We ran PBEsol on chalcopyrite-type zinc tin antimonide and found that its GH is 23.66 GPa, its isotropic Young's modulus in the Voigt–Reuss–Hill (VRH) scheme is 60.83 GPa, its C11 is 68.52 GPa, its C12 is 36.94 GPa, its C13 is 36.18 GPa and its C33 is 69.50 GPa.
We ran PET-OMat-S (machine-learned potential) on NiAlS2 [#122] and found that its GH is 18.52 GPa, its isotropic Young's modulus in the Voigt–Reuss–Hill (VRH) scheme is 51.84 GPa, its C11 is 99.02 GPa, its C12 is 80.34 GPa, its C13 is 77.44 GPa and its C33 is 105.1 GPa.
When Ru5Co3 [#156] is calculated with r2SCAN (remark: doubtful), the GH is 139.4 GPa, the isotropic Young's modulus in the Voigt–Reuss–Hill (VRH) scheme is 357.6 GPa, the C11 is 484.4 GPa, the C12 is 198.0 GPa, the C13 is 155.1 GPa and the C33 is 483.4 GPa.
When Hf2Zr2N3 [C2/m] is calculated with PET-MAD-S 1.6 (machine-learned potential), the GH is 122.2 GPa, the isotropic Young's modulus in the Voigt–Reuss–Hill (VRH) scheme is 302.5 GPa, the Hill-averaged Poisson ratio is 0.238, the speed of sound (longitudinal, polycrystalline) is 5.918 km s⁻¹, the polycrystalline transverse sound velocity is 3.470 km s⁻¹ and the Debye temperature ΘD from the average sound velocity is 479.9 K.